Computed values

PBEsol run on FeTlK2O4 (space group I-4), Ni_{Fe} center, 1 of 4 replaced (remark: not the ground state; doubtful: the moment doesn't fit the electron count, so bands are partly filled on this k-mesh) finished: calculated electronic gap between occupied and empty levels = 0.000 eV
HSE06 run on cubic BaSi2, Ni_{Si} center, 1 of 16 replaced (remark: doubtful: a missing or small moment may come from starting with too little spin, or none) finished: calculated electronic gap between occupied and empty levels = 0.000 eV
DSH run on NiCs2P2S6 (space group P21/c), Ba_{Cs} center, 1 of 8 replaced finished: calculated electronic gap between occupied and empty levels = 2.487 eV, total magnetic moment per cell = 7 μ_B, largest atomic spin magnetic moment = 1.814 μ_B
r²SCAN run on Bi4Mg2SrBa (space group I4mm), Sb_{Bi} center (site 2 of 3), 1 of 20 replaced finished: calculated electronic gap between occupied and empty levels = 0.000 eV
PBEsol run on HfGeS (space group P4/nmm), Al substituting for Ge, 1 in 8 finished: calculated electronic gap between occupied and empty levels = 0.000 eV
PBEsol run on Sn2Si5Ge7 (space group P1), As_{Ge} center (site 2 of 7), 1 of 14 replaced finished: calculated electronic gap between occupied and empty levels = 0.000 eV
vdW-DF2 run on half-Heusler PtTiGe, Ir_{Ge} center, 1 of 8 replaced (remark: doubtful: the moment doesn't fit the electron count, so bands are partly filled on this k-mesh) finished: calculated electronic gap between occupied and empty levels = 0.000 eV
LDA run on ZnBeGe2As4 (space group I-42m), Te_{As} center, 1 of 16 replaced finished: calculated electronic gap between occupied and empty levels = 0.000 eV